Calculated properties

| crystal | space group | case | theory | result | measured |
|---|---|---|---|---|---|
| triclinic strontium tellurite (SrTeO$_{3}$) | P1 | spin-paired calculation | r2SCAN | mass density 5.03 g/cm3; E$_{coh}$ 4.58 eV atom⁻¹ | SrTeO3 (phase not stated): density 4.82 g/cm³ |
| KBaSb | P63/mmc | - | r2SCAN+rVV10 | mass density 4.32 g/cm3; E$_{coh}$ 3.01 eV atom⁻¹ | - |
| trigonal platinum monoboride (PtB) | P$\bar{3}$m1 | - | PBE | mass density 14.53 g/cm3; decomposition energy (negative if stable) 6 meV per atom; E$_{coh}$ 6.08 eV atom⁻¹; total DOS at the Fermi energy 0.09 per eV per atom | PtB (hexagonal, P63/mmc): density 17.25 g/cm³ (theoretical density from lattice) |
| orthorhombic tellurium(IV) fluoride (TeF$_{4}$) | P2$_{1}$2$_{1}$2$_{1}$ | - | r2SCAN | mass density 4.34 g/cm3; decomposition energy (negative if stable) -191 meV per atom; E$_{coh}$ 3.39 eV atom⁻¹ | density 4.22 g/cm³ (orthorhombic, single crystal, pycnometry) |
| KSb | P21/c | - | r2SCAN+rVV10 | mass density 3.56 g/cm3; decomposition energy (negative if stable) -42 meV per atom; E$_{coh}$ 2.43 eV atom⁻¹ | density 3.571 g/cm³ (LiAs type, single crystal, X-ray density, X-ray diffraction) |
| tetragonal ReO$_{2}$F$_{2}$ | P4/mmm | - | r2SCAN+rVV10 | mass density 4.69 g/cm3; decomposition energy (negative if stable) 66 meV per atom; E$_{coh}$ 5.11 eV atom⁻¹; total DOS at the Fermi energy 0.19 per eV per atom | - |
| monoclinic NaHCl$_{2}$ | C2/m | - | r2SCAN+rVV10 | mass density 1.89 g/cm3; E$_{coh}$ 2.88 eV atom⁻¹ | - |
| Na2SiO3 | Cc | - | r2SCAN+rVV10 | mass density 2.76 g/cm3; decomposition energy (negative if stable) 51 meV per atom; E$_{coh}$ 5.14 eV atom⁻¹ | Na2SiO3 (Cmc21): density 2.61 g/cm³ (298 K) |
| hexagonal La$_{3}$RhIn$_{5}$ | P$\bar{6}$2m | - | PBEsol | mass density 7.83 g/cm3; total DOS at the Fermi energy 0.59 per eV per atom | - |
| monoclinic Li$_{4}$MoO$_{5}$ | Cc | - | r2SCAN+rVV10 | mass density 3.92 g/cm3; decomposition energy (negative if stable) 13 meV per atom; E$_{coh}$ 4.98 eV atom⁻¹ | - |
| Sc4NaSe5 | R-3m, no. 166 | - | r2SCAN+rVV10 | mass density 4.71 g/cm3; decomposition energy (negative if stable) 15 meV per atom; E$_{coh}$ 4.99 eV atom⁻¹; total DOS at the Fermi energy 0.44 per eV per atom | - |
| Rb2NaTlI6 | Fm-3m | - | r2SCAN+rVV10 | mass density 4.44 g/cm3; decomposition energy (negative if stable) 96 meV per atom; E$_{coh}$ 2.43 eV atom⁻¹ | - |
| cubic LaRhSe | F$\bar{4}$3m | - | r2SCAN+rVV10 | mass density 7.80 g/cm3; decomposition energy (negative if stable) 278 meV per atom; E$_{coh}$ 5.52 eV atom⁻¹ | - |
| tetragonal MoTcAlSi$_{2}$ | I4mm | - | r2SCAN | mass density 6.73 g/cm3; decomposition energy (negative if stable) 161 meV per atom; E$_{coh}$ 5.38 eV atom⁻¹; total DOS at the Fermi energy 0.72 per eV per atom | - |
| monoclinic silicon(IV) sulfide (SiS$_{2}$) | P2$_{1}$/c | - | r2SCAN+rVV10 | mass density 2.23 g/cm3; decomposition energy (negative if stable) -460 meV per atom; E$_{coh}$ 4.41 eV atom⁻¹ | SiS2 (Ibam): cohesive energy 4.21 eV per atom (heats of formation); SiS2 (orthorhombic, Ibam): density 2.04 g/cm³ |
| trigonal SnB$_{2}$O$_{3}$F$_{2}$ | P31m | - | r2SCAN+rVV10 | mass density 4.60 g/cm3; decomposition energy (negative if stable) -32 meV per atom; E$_{coh}$ 5.87 eV atom⁻¹ | - |
| CaIr2SiP | I4mm | - | PBEsol | mass density 10.08 g/cm3; total DOS at the Fermi energy 0.30 per eV per atom | - |
| orthorhombic KSnVO$_{4}$ | Cmcm | - | r2SCAN+rVV10 | mass density 3.89 g/cm3; decomposition energy (negative if stable) 90 meV per atom; E$_{coh}$ 5.15 eV atom⁻¹ | - |
| MgCuGa | P63/mmc | - | PBEsol | mass density 5.62 g/cm3; total DOS at the Fermi energy 0.29 per eV per atom | - |
| tetragonal Sr$_{3}$Ga$_{2}$ON$_{2}$ | I4/mmm | - | r2SCAN | mass density 5.07 g/cm3; decomposition energy (negative if stable) 25 meV per atom; E$_{coh}$ 4.21 eV atom⁻¹; total DOS at the Fermi energy 0.15 per eV per atom | - |
| TaRhGe | Pnma | - | r2SCAN | mass density 12.95 g/cm3; decomposition energy (negative if stable) 27 meV per atom; E$_{coh}$ 6.35 eV atom⁻¹; total DOS at the Fermi energy 0.17 per eV per atom | - |
| tetragonal PaPt$_{2}$B$_{2}$C | I4/mmm | - | r2SCAN | mass density 14.19 g/cm3; decomposition energy (negative if stable) 61 meV per atom; E$_{coh}$ 6.91 eV atom⁻¹; total DOS at the Fermi energy 0.46 per eV per atom | - |
| Li2IrSn | F-43m | - | r2SCAN | mass density 8.89 g/cm3; decomposition energy (negative if stable) -24 meV per atom; E$_{coh}$ 3.81 eV atom⁻¹; total DOS at the Fermi energy 0.37 per eV per atom | - |
| KHS | R3m | - | r2SCAN | mass density 1.73 g/cm3; decomposition energy (negative if stable) -168 meV per atom; E$_{coh}$ 2.96 eV atom⁻¹ | KHS (R-3m): density 1.68 g/cm³ |